r2SCAN meta-GGA gives an O vacancy with 2 N in place of 2 O beside it near the interface of amorphous SiO2 on amorphous InGaZnO4 (model 2) (2.3 Å into the amorphous InGaZnO4 from interface 1) (remark: one site in one model; shallow levels aren't counted; a nearby site is lower; a lower state of another sort isn't counted; the defect moves or rebonds away from this site; includes a wider rearrangement of the stack; its depth differs with its charge) a stable charge with the Fermi level at the VBM of amorphous InGaZnO4 of 4 e and a stable charge with the Fermi level at the CBM of amorphous InGaZnO4 of 0.00 e.

HISS gives N_O-F complex near the a-Al$_{2}$O$_{3}$/a-InGaZnO$_{4}$ interface (0.2 Å into the amorphous InGaZnO4 from interface 1) (remark: one site in one model; shallow levels aren't counted; includes a wider rearrangement of the stack; its depth differs with its charge) a stable charge with the Fermi level at the VBM of amorphous InGaZnO4 of 4 e and a stable charge with the Fermi level at the CBM of amorphous InGaZnO4 of -2 e.